monoclinic HfO2 in P21/c, Nb on Hf's site, net spin 1 μB at charge 0 and 2 μB at charge -1 by DD-r2SCAN (remark: such values missed their lab check) -> emission width at 0 K (electron capture at charge 0) 0.56 eV
wurtzite GaN in P63mc, interstitial Mo, net spin 0 μB at charge +4 and 1 μB at charge +3, in a metastable form at charge +3 by HISS (remark: a lower electronic state was found; an unsure charge correction; such values missed their lab check) -> emission width at 0 K (electron capture at charge +4) 0.46 eV
4H-silicon carbide in P6_3mc, no. 186, Ag on the Si site, on the hexagonal site of Si, net spin 1 μB at charge -2 and 0 μB at charge -3, in a metastable form at charge -3 by HISS (remark: such values missed their lab check) -> emission width at 0 K (electron capture at charge -2) 0.37 eV, emission width at 0 K (hole capture at charge -3) 0.37 eV
β-silicon nitride in P6_3/m, no. 176, Ti interstitial defect, net spin 2 μB at charge 0 and 1 μB at charge -1, in a metastable form at charge 0 by HSE06 (remark: one charge is never the lowest (negative U); such values missed their lab check) -> emission width at 0 K (electron capture at charge 0) 0.44 eV, emission width at 0 K (hole capture at charge -1) 0.53 eV
c-silicon, Ir interstitial defect, net spin 0 μB at charge +1 and 1 μB at charge 0 by DD-r2SCAN (remark: the spin is unsure; such values missed their lab check) -> emission width at 0 K (electron capture at charge +1) 0.09 eV, emission width at 0 K (hole capture at charge 0) 0.08 eV